Computed values

Task: estimate the r²SCAN result for InIrHfMg (#216).
Answer: ρ 11.97 g/cc, average nearest-neighbor distance 2.843 Å, a-axis length 6.565 Å and average distance from the In site to its 8 nearest neighbors 2.843 Å

Task: estimate the PBEsol result for Hf2Mo2C3N (Pmmm).
Answer: ρ 11.20 g/cc, average nearest-neighbor distance 2.173 Å, a-axis length 3.198 Å, length of lattice vector b 4.388 Å, length of lattice vector c 6.327 Å and average distance from the Mo site to its 6 nearest neighbors 2.235 Å

Q: What does r²SCAN give for Nb2N2SO (#2)?
A: The ρ is 5.899 g/cc, the average nearest-neighbor distance is 2.076 Å, the a-axis length is 5.193 Å, the length of lattice vector b is 5.325 Å, the length of lattice vector c is 5.449 Å and the average distance between O and its 3 nearest neighbours is 2.138 Å.

Task: estimate the r²SCAN result for Ga2AlLa3Sr3Si3 (#5).
Answer: ρ 4.546 g/cc, average nearest-neighbor distance 2.908 Å, a-axis length 9.581 Å, length of lattice vector b 11.55 Å, length of lattice vector c 6.284 Å and ∠(a, c) of the conventional cell 102.3 °

Q: What does r²SCAN give for Sr2AuO2Br (R-3m)?
A: The ρ is 5.749 g/cc, the average nearest-neighbor distance is 2.359 Å, the a-axis length is 4.081 Å, the length of lattice vector c is 29.09 Å and the average distance from the Br site to its 12 nearest neighbors is 3.483 Å.

Q: What does r2SCAN+rVV10 give for Pt2SnMoSe8 (#10)?
A: The ρ is 7.574 g/cc, the average nearest-neighbor distance is 2.538 Å, the a-axis length is 6.495 Å, the length of lattice vector b is 3.676 Å, the length of lattice vector c is 11.36 Å and the ∠(a, c) of the conventional cell is 91.12 °.

Q: What does r²SCAN give for ordered W2Al0.25Ga0.75 (#71)?
A: The ρ is 15.28 g/cc, the average nearest-neighbor distance is 2.688 Å, the a-axis length is 4.625 Å, the length of lattice vector b is 8.660 Å, the length of lattice vector c is 9.260 Å and the average distance between Al and its 10 nearest neighbours is 2.785 Å.

Task: estimate the r²SCAN result for Co2NiAl3 (P4/mmm).
Answer: ρ 6.238 g/cc, average nearest-neighbor distance 2.452 Å, a-axis length 2.829 Å, length of lattice vector c 8.564 Å and average distance from the Ni site to its 12 nearest neighbors 2.589 Å

Task: estimate the r²SCAN result for GaNbO4 (Pnc2).
Answer: ρ 5.895 g/cc, average nearest-neighbor distance 1.914 Å, a-axis length 4.912 Å, length of lattice vector b 4.658 Å, length of lattice vector c 5.580 Å and shortest Ga nearest-neighbor distance 1.933 Å

Task: estimate the HSE06 result for Ti2LaNaO6 (#12).
Answer: ρ 3.688 g/cc, average nearest-neighbor distance 1.940 Å, a-axis length 10.83 Å, length of lattice vector b 5.401 Å, length of lattice vector c 5.834 Å and ∠(a, c) of the conventional cell 111.1 °

Q: What does r²SCAN give for ZnSn2 (C2/m)?
A: The ρ is 7.124 g/cc, the average nearest-neighbor distance is 2.912 Å, the a-axis length is 5.637 Å, the length of lattice vector b is 3.398 Å, the length of lattice vector c is 7.515 Å and the ∠(a, c) of the conventional cell is 101.2 °.

Q: What does r²SCAN give for SrBaAsSbO6 (#8)?
A: The ρ is 5.970 g/cc, the average nearest-neighbor distance is 2.038 Å, the a-axis length is 10.14 Å, the length of lattice vector b is 5.744 Å, the length of lattice vector c is 5.913 Å and the ∠(a, c) of the conventional cell is 123.3 °.

Task: estimate the r²SCAN result for CuNa2KO2 (#139).
Answer: ρ 3.087 g/cc, average nearest-neighbor distance 2.141 Å, a-axis length 4.611 Å, length of lattice vector c 9.140 Å and average distance from the K site to its 22 nearest neighbors 3.377 Å

Task: estimate the r²SCAN result for Mo2W2NbTa3 (#25).
Answer: ρ 14.85 g/cc, average nearest-neighbor distance 2.786 Å, a-axis length 3.219 Å, length of lattice vector b 6.439 Å, length of lattice vector c 6.447 Å and average distance from the Mo site to its 8 nearest neighbors 2.785 Å

Q: What does r²SCAN give for Ag3KSe2 (#164)?
A: The ρ is 4.834 g/cc, the average nearest-neighbor distance is 2.687 Å, the a-axis length is 5.787 Å, the length of lattice vector c is 6.168 Å and the average distance from the K site to its 6 nearest neighbors is 3.551 Å.

Q: What does r²SCAN give for MgZn2Se3 (Cmc21)?
A: The ρ is 4.535 g/cc, the average nearest-neighbor distance is 2.476 Å, the a-axis length is 12.23 Å, the length of lattice vector b is 7.058 Å, the length of lattice vector c is 6.652 Å and the average distance from the Se site to its 4 nearest neighbors is 2.496 Å.